Simulation summary

Q: What does r2SCAN give for vacancy-assisted Fe migration in tantalum carbide (space group Fm-3m) (substitutional on the C site, paired with V_C)?
A: The q_Bader(Fe) at the transition state is -1.05 e, the transition-state iron magnetic moment is 0 Bohr magnetons, the V_rel (saddle point) is 11.2 Å^3, the shortest Fe-C interatomic distance at the saddle point is 1.93 Å and the shortest Fe-Ta interatomic distance at the saddle point is 2.30 Å.

Q: What does r2SCAN give for a Fe dopant on a C site in Ti2AlC (space group P63/mmc)?
A: The Fe Bader charge is -1.10 e, the local magnetic moment on Fe is 0 Bohr magnetons, the relaxation volume is 6.7 Å^3, the nearest Fe–Ti separation is 2.05 Å and the nearest Fe–C separation is 2.20 Å.

Q: What does r2SCAN give for a single Fe impurity in OSG (SiCOH) with a CH3/Si ratio of 1 (charge +2 e, most stable site in each amorphous cell, cell-averaged) (remark: the glass is a bond-switching model)?
A: The q_Bader(Fe) is 1.47 e and the total magnetisation is 4 Bohr magnetons.